| Formula | Symmetry | System | Method | Remark | Result | experiment |
|---|---|---|---|---|---|---|
| CeAgZnAs2 | P3m1 | - | r²SCAN+rVV10 | - | net moment 0.0 μB/atom | - |
| Pd4Cu3Si | I4/mmm | (100) slab | DFT-r2SCAN | - | work function 4.8 eV | - |
| AlAsO3 | R-3 | (0001) slab | HSE06, as a correction to r²SCAN+rVV10 | - | ionisation energy by HSE06 6.37 eV; electron affinity by HSE06 at the most stable face 1.28 eV | - |
| NaTaN2 | R-3m | - | DFT-r2SCAN | - | volume 12 Å³/atom | - |
| La8Sc7SbO24 | P-1 | (201) surface | DFT-r2SCAN | perhaps lowered by a distortion | surface energy 1.0 J/m2 | - |
| Ca5MnO6 | C2/m | - | r²SCAN+U | - | density 3.66 g/cm³; energy above competing phases 16 meV/atom | - |
| Al27Sb26N | P1 | - | the study of doping limits (r²SCAN, against HSE06's band edges) | - | n-type doping limit below the conduction-band bottom -0.09 eV; p-type doping limit above the valence-band top -0.37 eV | - |
| layered perovskite KLaTiO4 | - | - | DFT-r2SCAN | - | energy of formation -3.3 eV/atom | - |
| orthorhombic CaTiO3 | Pnma | interstitial Be | the study of a defect (r²SCAN, against HSE06's band edges) | - | defect's formation energy in mid-gap, under the growth that favours it -2.00 eV; interstitial's formation energy in mid-gap, from its element -2.80 eV | - |
| Hf2MoIn | P4/mmm | - | DFT-r2SCAN | - | energy of the cheapest swap of two unlike atoms 1.22 eV | - |
| Ag2CdGeTe3Se | Cm | - | DFT-HSE06 | - | calculated least direct gap 0.63 eV | - |
| Ni2MnTe3 | Pmmn | - | r²SCAN+rVV10 | - | energy of formation -0.2 eV/atom | - |
| Ni13Zn3 | I4/mmm | (103) slab | DFT-r2SCAN | - | surface energy 2.1 J/m2 | - |
| C40 CrSi2 | P6_222 | - | r²SCAN+rVV10 | - | energy of formation -0.3 eV/atom | formation enthalpy = -100.5 kJ/mol (hexagonal, 298 K) |
| Zr2IrAl3 | R-3m | (10-11) surface | DFT-r2SCAN | - | surface energy 1.9 J/m2 | - |
| Zr5C4 | R-3m | - | DFT-r2SCAN | - | volume 15 Å³/atom | - |
| LaMg3Ag2 | P6/mmm | - | r²SCAN+rVV10 | - | shear modulus 21 GPa; Young's modulus 57 GPa | - |
| HfFeAl | Cmcm | - | DFT-r2SCAN | - | largest atomic moment 2.40 μB; magnetisation 0.00 T; size of the spin polarisation at Fermi level 0.00 %; lead of parallel spins over the best other order -12 meV per magnetic atom | - |
| TmTaO4 | P2/c | - | DFT-r2SCAN | - | density 9.67 g/cm³; energy above competing phases -68 meV/atom | - |
| MgPd14Sn | P4/mmm | - | DFT-r2SCAN | - | shear modulus 47 GPa; Young's modulus 128 GPa | - |
| LaCuSi | P6_3/mmc | - | DFT-r2SCAN | - | density 5.94 g/cm³; energy above competing phases -42 meV/atom; cohesive energy 4.84 eV/atom; states at Fermi level 0.28 per eV per atom | - |
| La3MnGaS7 | P6_3 | - | DFT-r2SCAN | - | density 4.59 g/cm³; energy above competing phases -24 meV/atom; cohesive energy 5.18 eV/atom | - |
| Zr3Ti | Pm-3m | - | DFT-r2SCAN | - | net moment 0.0 μB/atom | - |
| Ba6MgHf(BO3)6 | R-3 | - | DFT-r2SCAN | - | calculated band gap 5.2 eV | - |
| Ag3TeS | P-1 | - | r²SCAN+rVV10 | - | net moment 0.0 μB/atom | - |
| La3YO6 | Ia-3 | - | DFT-r2SCAN | - | density 5.70 g/cm³; energy above competing phases 23 meV/atom; cohesive energy 7.00 eV/atom | - |
| Pd8Au3 | C2/m | - | DFT-r2SCAN | the magnetic order is undecided | largest atomic moment 0.29 μB; magnetisation 0.14 T; size of the spin polarisation at Fermi level 49 %; lead of parallel spins over the best other order 3 meV per magnetic atom | - |
| InSbSe | C2/m | - | r²SCAN+rVV10 | - | volume 31 Å³/atom | - |
| Gd2NiO4 | I4/mmm | - | r²SCAN+U+rVV10 | - | largest atomic moment 6.83 μB; magnetisation 0.00 T; lead of parallel spins over the best other order -60 meV per magnetic atom | - |
| TaNb2O6 | P4_2/mnm | - | DFT-HSE06 | without spin-orbit coupling | least vertical distance from the electrons' band to the next, near its edge, in HSE06, up to 5 eV 0.00 eV | - |
| Ba3VO5 | P4/ncc | (101) slab | r²SCAN+U | - | adsorption energy of H on an anion -0.53 eV | - |
| Al2SbP | I-42d | - | DFT-r2SCAN | - | electronic permittivity by r2SCAN 9.05 | - |